## α-quartz SiO$_{2}$(0001) with 9.7 geminal silanols/nm² and 2.8 added HF/nm², one impact of a neutral 25 eV Ar atom, incident along the normal, on a line that passes 1.49 Å from H 2.4 Å above the top and 1.65 Å from O 1.6 Å above the top, slab at 0 K, at the moment of the greatest force on the projectile
PBEsol on r2SCAN geometries results
remark: not checked against measurements; one trajectory, not a mean
E$_{pot}$ relative to the resting slab plus the isolated projectile: 8.76 eV